Crystal & Case & Method & Remark & (2−/1−) CTL below the CBM [eV] & (2−/1−) CTL above the VBM [eV] \\
\hline
interstitial O in amorphous In-Ga oxide (In:Ga = 2:1) & at a site where it rests at charge 0 as a peroxide ion, with O bonded to In at 2.18 Å, In at 2.23 Å, In at 2.26 Å, and O bonded to In at 2.17 Å, In at 2.43 Å, In at 2.56 Å & HSE06 & a learned potential made the glass; not checked against measurements, and a related check on crystals missed; a single hole may be bound too weakly; one site in one model; a lower form of another sort isn't counted & 1.69 & 0.87 \\